Computed values

When Al<sub>3</sub>NPAs (P3m1) (+2% biaxial strain in the (0001) plane) is calculated with MACE-MPA-0 (machine-learned potential), the ΔE vs. the undeformed cell is 6.677 meV per atom and the avg. in-plane stress (+ = tension) is 2.973 GPa.
When AlV (P-6m2) is calculated with PBEsol, the formation energy from the elements is -0.1 eV per atom.
We ran PBEsol on GePbCSn (P3m1) (+3% biaxial strain in the (0001) plane, other dimensions held) and found that its ΔE vs. the undeformed cell is 17.42 meV per atom and its avg. in-plane stress (+ = tension) is 3.914 GPa.
When ScInN<sub>2</sub> (P4/mmm) (-2% uniaxial strain along [110]) is calculated with PBEsol, the unit cell dimension a is 3.195 angstrom, the c is 4.632 angstrom, the mass per unit volume is 6.595 g/cm^3, the average nearest-neighbor distance ⟨d<sub>NN</sub>⟩ is 2.230 angstrom, the distance from indium to the closest atom in its first coordination shell is 2.230 angstrom and the maximum first-shell bond length around indium is 2.316 angstrom.
We ran PBE+U on CrF5KNa (Cmcm) and found that its unit cell dimension a is 5.889 angstrom, its b-axis length is 14.04 angstrom and its c is 5.926 angstrom.
We ran PET-OMAD-S (machine-learned potential) on wurtzite GaP (P63mc) (+1.2% uniaxial strain along [11-20]) and found that its ΔE vs. the undeformed cell is 1.009 meV per atom and its uniaxial stress (+ tensile, − compressive) is 1.350 GPa.
We ran PBE on CdHgSeTe (R3m) (+3% biaxial strain in the (0001) plane) and found that its relative change in the (0001) interplanar spacing is -2.240 %.
When HfTa (Pm-3m) is calculated with PBE, the mass per unit volume is 14.90 g/cm^3 and the average nearest-neighbor distance ⟨d<sub>NN</sub>⟩ is 2.963 angstrom.
When ScBa2Au3O7 (Pmmm) (at 8 GPa) is calculated with PBE, the electronic density of states near the Fermi level (within about 0.4 eV) is 0.141 states/eV per atom.
When TiV<sub>2</sub>NbO<sub>8</sub> (Cmm2) is calculated with SevenNet-0 (machine-learned potential), the V/N is 11 Å3/atom.
When Mg2HgZn3S6 (P3m1) is calculated with PBE+U, the calculated band gap E<sub>g</sub> is 1.2 eV.
When Ba<sub>2</sub>FeTaO<sub>6</sub> (P4/mmm) (-3% biaxial strain in the (001) plane, other dimensions held) is calculated with rev-vdW-DF2+U (remark: not the ground state), the total magnetic moment per atom is 0.5 μ_B/atom.